When cyclo[CH(O)CH2CHCHCHCH] adsorbed on Rh(111) is calculated with rev-vdW-DF2, the minimum adsorbate–surface O–Rh distance is 2.07 Å, the minimum adsorbate–surface C–Rh distance is 2.14 Å, the d_O–C of the adsorbed species is 1.44 Å and the maximum C–C bond distance in the adsorbate is 1.54 Å.